Simulation summary

According to r²SCAN+rVV10, Ca-doped wurtzite Zn<sub>0.67</sub>Mg<sub>0.33</sub>O with Ca on 8.33% of cation sites (fully relaxed Zn<sub>28</sub>Mg<sub>16</sub>Ca<sub>4</sub>O<sub>48</sub> supercell, one special quasi-random structure) has a volume per cation of 24.16 Å3, a c/a lattice parameter ratio of 1.569 and a mean internal coordinate u of 0.3878. According to r²SCAN+rVV10, HfO<sub>2</sub>:Si (Pca2₁, Si on 6.25% of cation sites) (film orientation (001), biaxial strain -1%, one Hf<sub>30</sub>Si<sub>2</sub>O<sub>64</sub> SQS, switching path: uniform, polar ↔ spacer layer swap) has a V/N<sub>cation</sub> at the transition state of 32.55 Å3 and a calculated E<sub>gap</sub> (at the transition state) of 5.13 eV. At the r²SCAN+rVV10 level, ZrO<sub>2</sub> in the tetragonal P42/nmc structure with Mg replacing 3.12% of the cations, charge-balanced by vacancies on 1.56% of the O sites (epitaxial constraint: polar phase (111), biaxial strain +1%, orientation of lowest energy for this phase, 1 SQS, Zr<sub>31</sub>MgO<sub>63</sub>) shows a volume per cation of 33.85 Å3 and a (σ<sub>xx</sub> + σ<sub>yy</sub>)/2 with z along the plane normal, tensile positive of 2.3 GPa. According to r²SCAN+rVV10, polar orthorhombic (Pca21) Hf<sub>0.5</sub>Zr<sub>0.5</sub>O<sub>2</sub> with Gd on 12.5% of the cation sites and Ta on 12.5% of the cation sites (zero external stress, single Hf<sub>12</sub>Zr<sub>12</sub>Gd<sub>4</sub>Ta<sub>4</sub>O<sub>64</sub> SQS cell, concerted ferroelectric switching by O migration across the cation layers via Pbcm) (remark: 4f levels left out) has a V/N<sub>cation</sub> at the transition state of 33.38 Å3 and a calculated E<sub>gap</sub> (at the transition state) of 3.95 eV. According to r²SCAN+rVV10, nonpolar orthorhombic Pbcn Hf<sub>0.5</sub>Zr<sub>0.5</sub>O<sub>2</sub> co-doped with 3.12% Ta on the cation sublattice and 1.56% N on the anion sublattice (fully relaxed Zr<sub>16</sub>Hf<sub>15</sub>TaO<sub>63</sub>N supercell, one special quasi-random structure) has a volume per cation of 36.60 Å3. At the r²SCAN+rVV10 level, vacancy-compensated Al-doped Pca2₁ ZrO<sub>2</sub>, Al on 6.25% of cation sites and vacancies on 1.56% of O sites (epitaxial constraint: polar phase (001), biaxial strain -2%, orientation of lowest energy for this phase, 1 SQS, Zr<sub>30</sub>Al<sub>2</sub>O<sub>63</sub>) shows a volume per cation of 33.57 Å3 and a (σ<sub>xx</sub> + σ<sub>yy</sub>)/2 with z along the plane normal, tensile positive of -0.4 GPa. According to r²SCAN+rVV10, wurtzite GaN with 16.7% Mg and 16.7% Si on the cation sublattice (fully relaxed Ga<sub>32</sub>Mg<sub>8</sub>Si<sub>8</sub>N<sub>48</sub> supercell, one special quasi-random structure) has a volume per cation of 22.22 Å3, a c/a lattice parameter ratio of 1.619 and a mean internal coordinate u of 0.3781. According to r²SCAN+rVV10, ZrO<sub>2</sub>:Ge (Pca2₁, Ge on 6.25% of cation sites) (epitaxial constraint: polar phase (111), biaxial strain +1%, orientation of lowest energy for this phase, 1 SQS, Zr<sub>30</sub>Ge<sub>2</sub>O<sub>64</sub>) has a volume per cation of 34.13 Å3 and a (σ<sub>xx</sub> + σ<sub>yy</sub>)/2 with z along the plane normal, tensile positive of 2.3 GPa. At the r²SCAN+rVV10 level, wurtzite GaN with 16.7% Be and 16.7% Ti on the cation sublattice (fully relaxed Ga<sub>32</sub>Be<sub>8</sub>Ti<sub>8</sub>N<sub>48</sub> supercell, one special quasi-random structure) shows a volume per cation of 21.67 Å3, a c/a lattice parameter ratio of 1.608 and a mean internal coordinate u of 0.3797. According to r²SCAN+rVV10, HfO<sub>2</sub>:Ce (Pca2₁, Ce on 37.5% of cation sites) (zero stress, single Hf<sub>20</sub>Ce<sub>12</sub>O<sub>64</sub> SQS, homogeneous polarization switching via the tetragonal phase) (remark: the polar phase is strongly distorted) has a V/N<sub>cation</sub> at the transition state of 35.92 Å3 and a calculated E<sub>gap</sub> (at the transition state) of 2.26 eV. At the r²SCAN+rVV10 level, vacancy-compensated Sr-doped Pca2₁ HfO<sub>2</sub>, Sr on 6.25% of cation sites and vacancies on 3.12% of O sites (zero external stress, single Hf<sub>30</sub>Sr<sub>2</sub>O<sub>62</sub> SQS cell, concerted ferroelectric switching by O migration across the cation layers via Pbcm) shows a V/N<sub>cation</sub> at the transition state of 33.09 Å3 and a calculated E<sub>gap</sub> (at the transition state) of 3.96 eV. At the r²SCAN+rVV10 level, HfO<sub>2</sub> in the tetragonal P42/nmc structure with Sc replacing 12.5% of the cations, charge-balanced by vacancies on 3.12% of the O sites (epitaxial constraint: polar phase (111), biaxial strain 0%, orientation of lowest energy for this phase, 1 SQS, Hf<sub>28</sub>Sc<sub>4</sub>O<sub>62</sub>) (remark: the tetragonal cell is distorted, and is tetragonal only on average) shows a volume per cation of 32.97 Å3 and a (σ<sub>xx</sub> + σ<sub>yy</sub>)/2 with z along the plane normal, tensile positive of 1.3 GPa. At the r²SCAN+rVV10 level, titanium-doped wurtzite Al<sub>0.75</sub>Sc<sub>0.25</sub>N (12.5% of the cation sites) with 4.17% compensating cation vacancies (fully relaxed Al<sub>28</sub>Sc<sub>12</sub>Ti<sub>6</sub>N<sub>48</sub> supercell, one special quasi-random structure) shows a volume per cation of 22.51 Å3, a c/a lattice parameter ratio of 1.448 and a mean internal coordinate u of 0.4192. At the r²SCAN+rVV10 level, non-polar orthorhombic (Pbcn) Hf0.5Zr0.5O2 with Si on 18.8% of the cation sites (stress-free, one quasi-random Hf13Zr13Si6O64 cell) shows a volume per cation of 33.07 Å3. According to r²SCAN+rVV10, vacancy-compensated Mg-doped Pca2₁ Hf<sub>0.5</sub>Zr<sub>0.5</sub>O<sub>2</sub>, Mg on 3.12% of cation sites and vacancies on 1.56% of O sites (film orientation (001), biaxial strain -3%, one Zr<sub>16</sub>Hf<sub>15</sub>MgO<sub>63</sub> SQS, switching path: uniform, polar ↔ spacer layer swap) has a V/N<sub>cation</sub> at the transition state of 32.12 Å3 and a calculated E<sub>gap</sub> (at the transition state) of 4.30 eV. According to r²SCAN+rVV10, antipolar o-Hf<sub>0.5</sub>Zr<sub>0.5</sub>O<sub>2</sub> (Pbca) with Ti substituted at 6.25% of the cation sites (epitaxial constraint: polar phase (001), biaxial strain 0%, orientation of lowest energy for this phase, 1 SQS, Hf<sub>15</sub>Zr<sub>15</sub>Ti<sub>2</sub>O<sub>64</sub>) has a volume per cation of 32.85 Å3 and a (σ<sub>xx</sub> + σ<sub>yy</sub>)/2 with z along the plane normal, tensile positive of -0.4 GPa. At the r²SCAN+rVV10 level, polar orthorhombic (Pca21) Hf0.5Zr0.5O2 with Ta on 6.25% of the cation sites and N on 3.12% of the anion sites (stress-free, one quasi-random Hf15Zr15Ta2O62N2 cell) shows a volume per cation of 33.38 Å3 and an average polar distortion amplitude per anion, measured from the fluorite positions of 0.285 Å. At the r²SCAN+rVV10 level, Gd/Sc co-doped ZrO<sub>2</sub> (6.25/6.25 cat.%, antipolar o-phase, Pbca) with 3.12% of its O sites vacant for charge balance (fully relaxed Zr<sub>28</sub>Gd<sub>2</sub>Sc<sub>2</sub>O<sub>62</sub> supercell, one special quasi-random structure) shows a volume per cation of 34.07 Å3. According to r²SCAN+rVV10, ZrO<sub>2</sub>:Ce (Pca2₁, Ce on 6.25% of cation sites) ((111) layer biaxially strained by +2%, one Zr<sub>30</sub>Ce<sub>2</sub>O<sub>64</sub> quasirandom cell, no configurational averaging) has a volume per cation of 35.18 Å3, an average polar distortion amplitude per anion, measured from the fluorite positions of 0.254 Å and a (σ<sub>xx</sub> + σ<sub>yy</sub>)/2 with z along the plane normal, tensile positive of 6.3 GPa. According to r²SCAN+rVV10, vacancy-compensated Ni-doped Pca2₁ ZrO<sub>2</sub>, Ni on 3.12% of cation sites and vacancies on 1.56% of O sites (fully relaxed Zr<sub>31</sub>NiO<sub>63</sub> supercell, one special quasi-random structure) has a volume per cation of 33.92 Å3, an average polar distortion amplitude per anion, measured from the fluorite positions of 0.269 Å and a total magnetization of the cell, spin only, initialized ferromagnetically of 2 μB. According to r²SCAN+rVV10, antipolar orthorhombic (Pbca) ZrO2 with Al on 9.38% of the cation sites and V on 9.38% of the cation sites (stress-free, one quasi-random Zr26Al3V3O64 cell) has a volume per cation of 32.88 Å3. According to r²SCAN+rVV10, antipolar o-ZrO<sub>2</sub> (Pbca) with Ti substituted at 6.25% of the cation sites (epitaxial constraint: polar phase (001), biaxial strain -3%, orientation of lowest energy for this phase, 1 SQS, Zr<sub>30</sub>Ti<sub>2</sub>O<sub>64</sub>) has a volume per cation of 32.96 Å3 and a (σ<sub>xx</sub> + σ<sub>yy</sub>)/2 with z along the plane normal, tensile positive of -2.9 GPa. According to r²SCAN+rVV10, wurtzite AlN with 8.33% Zn and 8.33% Si on the cation sublattice ((0001) thin film, +3% epitaxial strain, one Al<sub>40</sub>Zn<sub>4</sub>Si<sub>4</sub>N<sub>48</sub> SQS supercell, lowest unconstrained path found for ferroelectric switching of 48 f.u.) has a V/N<sub>cation</sub> at the transition state of 21.81 Å3, a c/a ratio in the transition-state geometry of 1.546 and a calculated E<sub>gap</sub> (at the transition state) of 3.28 eV. According to r²SCAN+rVV10, scandium and niobium co-doped HfO<sub>2</sub>, antipolar orthorhombic phase (Pbca), at 3.12% and 3.12% of cation sites, respectively (fully relaxed Hf<sub>30</sub>ScNbO<sub>64</sub> supercell, one special quasi-random structure) has a volume per cation of 32.78 Å3.